Simulation summary

Task: estimate the LAK on r2SCAN geometries result for an O atom (bonded to 1 In and 2 Ga; 3.97 Å from the defect) (the higher in coupling of 2 such) at interstitial H (charge +1; as a hydroxyl; nearest metals Zn at 2.3 Å, Zn at 2.4 Å, In at 2.5 Å, Ga at 2.7 Å and Ga at 3.4 Å) in low-density amorphous InGaZnO₄ (5.53 g/cm³) (remark: such values missed their lab check; a learned potential made the glass).
Answer: C_Q (e²qQ/h) of ¹⁷O 5.60 MHz

Task: estimate the LAK on r2SCAN geometries result for an O atom (bonded to 1 In and 3 Zn; 2.67 Å from the defect) at an O vacancy holding two H (charge +2; as one H on metal and a hydroxyl; the missing O was bonded to 1 In and 3 Zn; nearest metals Zn at 1.8 Å, In at 2.0 Å, Zn at 2.4 Å, Zn at 2.4 Å and In at 3.6 Å) in amorphous In-Ga-Zn oxide (In:Ga:Zn = 5:1:6) (remark: such values missed their lab check; a learned potential made the glass; includes a lasting rearrangement of the glass; the sign means little, as η is near 1).
Answer: C_Q (e²qQ/h) of ¹⁷O -3.33 MHz

Task: estimate the HSE06 on r2SCAN geometries result for an O atom (of a hydroxyl; neighbours Ga at 1.87 Å (which has 4 O), In at 2.21 Å (5 O); H at 0.978 Å; 0.98 Å from the defect) at interstitial H (charge -1; as a hydroxyl; nearest metals Ga at 2.5 Å, In at 2.7 Å, Ga at 3.2 Å, In at 3.2 Å and Ga at 3.5 Å) in a-InGaZnO (In:Ga:Zn = 2:2:1) (remark: such values missed their lab check; a learned potential made the glass; it may ionize in a larger cell; metals trap two of the electrons, and in HSE06 such forms are almost never as stable as charge +1; includes a lasting rearrangement of the glass; the sign means little, as η is near 1).
Answer: C_Q (e²qQ/h) of ¹⁷O -6.03 MHz and EFG asymmetry parameter η 0.93

Q: What does LAK on r2SCAN geometries give for an O atom (bonded to 1 In, 1 Ga and 1 Zn; 2.85 Å from the defect) at an O vacancy (charge 0; the missing O was bonded to 1 In and 2 Ga; nearest metals In at 1.5 Å, Ga at 1.7 Å, Ga at 2.8 Å, Zn at 3.2 Å and Zn at 3.3 Å) in a-InGaZnO (In:Ga:Zn = 2:1:1) (remark: such values missed their lab check; a learned potential made the glass)?
A: The C_Q (e²qQ/h) of ¹⁷O is 4.73 MHz.

Task: estimate the r2SCAN result for an O atom (bonded to 3 In and 1 Ga; 3.87 Å from the defect) at an O vacancy (charge +2; the missing O was bonded to 1 In and 3 Ga; nearest metals Ga at 2.2 Å, In at 2.3 Å, Ga at 2.5 Å, Ga at 2.6 Å and Ga at 3.0 Å) in a-InGaZnO (In:Ga:Zn = 1:3:2) (remark: such values missed their lab check; a learned potential made the glass).
Answer: C_Q (e²qQ/h) of ¹⁷O -3.29 MHz and EFG asymmetry parameter η 0.42

Task: estimate the HSE06 on r2SCAN geometries result for an O atom (bonded to 3 In; 3.46 Å from the defect) at interstitial H (charge +1; as a hydroxyl; nearest metals Zn at 2.3 Å, Zn at 2.4 Å, In at 2.7 Å, In at 2.8 Å and Ga at 2.9 Å) in amorphous In-Ga-Zn oxide (In:Ga:Zn = 4:2:3) (remark: such values missed their lab check; a learned potential made the glass; the structure isn't a minimum in HSE06; includes a lasting rearrangement of the glass).
Answer: C_Q (e²qQ/h) of ¹⁷O 6.74 MHz

Task: estimate the LAK on r2SCAN geometries result for an O atom (bonded to 1 In, 1 Ga and 1 Zn; to 1 In, 1 Ga and 2 Zn without the defect; 3.18 Å from the defect) at an O vacancy (charge +2; the missing O was bonded to 1 In and 2 Ga; nearest metals Ga at 2.1 Å, In at 2.4 Å, Ga at 2.5 Å, Ga at 3.2 Å and Ga at 3.4 Å) in a-InGaZnO (In:Ga:Zn = 1:2:1) (remark: such values missed their lab check; a learned potential made the glass).
Answer: C_Q (e²qQ/h) of ¹⁷O 2.29 MHz

Q: What does HSE06 on r2SCAN geometries give for an O atom (bonded to 2 In, 1 Ga and 1 Zn; 3.47 Å from the defect) at an O vacancy holding one H (charge -1; as H on metal; the missing O was bonded to 2 In and 2 Zn; nearest metals In at 2.2 Å, In at 2.2 Å, Zn at 2.5 Å, Zn at 2.9 Å and Zn at 3.0 Å) in a-InGaZnO (In:Ga:Zn = 2:1:2) (remark: such values missed their lab check; a learned potential made the glass; it may ionize in a larger cell; metals trap two of the electrons, and in HSE06 such forms are almost never as stable as charge +1; includes a lasting rearrangement of the glass)?
A: The C_Q (e²qQ/h) of ¹⁷O is -1.10 MHz.

Task: estimate the HSE06 on r2SCAN geometries result for an O atom (bonded to 2 In and 1 Ga; 2.88 Å from the defect) at an O vacancy holding two H (charge +2; as one H on metal and a hydroxyl; the missing O was bonded to 1 In and 2 Ga; nearest metals In at 2.0 Å, Ga at 2.2 Å, Ga at 2.2 Å, Ga at 3.2 Å and In at 3.3 Å) in amorphous InGaO_x (In/Ga = 1/1) (remark: such values missed their lab check; a learned potential made the glass; the structure isn't a minimum in HSE06).
Answer: C_Q (e²qQ/h) of ¹⁷O 3.70 MHz